Computed values

With DFT-PBEsol, we obtain for a (110) thin film of ScAuAg (about 7 Å thick, with Cd for the outermost Ag) a mean nearest-neighbour distance of 2.846 Å, a thickness between the outermost atoms of 5.298 Å and a distance from a substituent to the closest unsubstituted atom of the slab of 2.863 Å.

With DFT-PBEsol, we obtain for the (100) surface plane of ordered Zr₀.₅Ti₀.₅O₂ (P4̄2₁m, #113) (4.7 Å film) a mean nearest-neighbour distance of 1.859 Å, a distance between the top and bottom atomic planes of the slab of 4.267 Å and a shortest interatomic distance of 1.809 Å.

With DFT (r2SCAN), we obtain for the (112̄0) surface plane of Hf₂CoCuGe₂ (P3m1, #156) (8.1 Å film) a mean nearest-neighbour distance of 2.438 Å, a distance between the top and bottom atomic planes of the slab of 6.617 Å and a shortest interatomic distance of 2.315 Å.

Calculations on the (100) surface of MgPt2Al (I4/mmm) (4.1 Å film) with DFT (r2SCAN) yield a mean nearest-neighbour distance of 2.556 Å, a distance between the top and bottom atomic planes of the slab of 2.712 Å and a shortest interatomic distance of 2.514 Å.